Calculated properties

Task: estimate the HSE result for ScNbS₄ [P2/c, no. 13].
Answer: mean distance from the Sc site to its 8 nearest neighbours 2.746 Å

Q: What does r²SCAN give for Y4ZrScZn6 [C2/m]?
A: The mean distance from the Sc site to its 8 nearest neighbours is 3.045 Å.